## (0001)-oriented ScFe6Ge6 surface (space group P6/mmm, no. 191), terminated by half a plane of Ge over Ge
r2SCAN results
work function: 5.11 eV

## (0 0 1)-oriented Fe3Co4Ga surface (space group P4/mmm, no. 123), terminated by FeGa over 2 Co
r2SCAN results
work function: 4.08 eV

## SmAgAs2 (space group P4/nmm), (001) surface, ending in 2 As over Sm
r2SCAN results
work function: 5.86 eV

## ZnNi4O8 (space group R-3m), (0001) surface, ending in half a plane of Zn over 4 O
r2SCAN results
work function: 4.68 eV

## (1 0 2)-oriented Magnéli phase V6O11 surface, terminated by V2O2 over O
r2SCAN results
work function: 4.65 eV

## (0001)-oriented Sc8C4N surface (space group R-3m, no. 166), terminated by 3 Sc over Sc
r2SCAN results
work function: 4.20 eV

## Fe2VSn (space group Fm-3m), (111) surface, ending in Fe over V
r2SCAN results
work function: 3.80 eV

## (1 5 2)-oriented Sr4Pd5P5 surface (space group Cmcm, no. 63), terminated by 2 P over 2 P and PdP
r2SCAN results
work function: 3.53 eV